Simulation summary

HSE06 predicts that a substitutional Ge impurity adjacent to an interstitial Co atom in silicon (Si) (charge +1, spin 1, about C2v symmetry, nucleus: Si with 4 Si at 2.36 to 2.39 Å and 1 Co at 2.75 Å, 2.75 Å from the atom with the most spin, mean of 4 alike) (remark: the isotropic part lacks core polarization) has a weakest principal silicon-29 hyperfine coupling of -6.43 MHz, a ²⁹Si hyperfine parameter A2 (principal values ordered by magnitude) of -7.70 MHz and a ²⁹Si A-tensor eigenvalue of greatest magnitude of -9.21 MHz.
HSE06 predicts that a vacancy of C next to interstitial H in 3C-SiC (F-43m) (3C polytype, charge 0, spin 1/2, about C2v symmetry, nucleus: Si with 3 C at 1.88 to 1.97 Å, 3.18 Å from the atom with the most spin, mean of 2 alike) (remark: the isotropic part lacks core polarization) has a weakest principal silicon-29 hyperfine coupling of 7.35 MHz, a ²⁹Si hyperfine parameter A2 (principal values ordered by magnitude) of 8.12 MHz and a ²⁹Si A-tensor eigenvalue of greatest magnitude of 11.2 MHz.
HSE06 gives substitutional Mg on the Si site adjacent to substitutional O on the N site in beta-silicon nitride (P6_3/m, hexagonal) (charge +1, spin 1, on the N site with 3 Si at a mean 1.74 Å, about C1 symmetry, nucleus: Si with 4 N at 1.71 to 1.74 Å, 4.12 Å from the atom with the most spin) (remark: the isotropic part lacks core polarization) a weakest principal silicon-29 hyperfine coupling of 12.9 MHz, a ²⁹Si hyperfine parameter A2 (principal values ordered by magnitude) of 13.3 MHz and a ²⁹Si A-tensor eigenvalue of greatest magnitude of 13.8 MHz.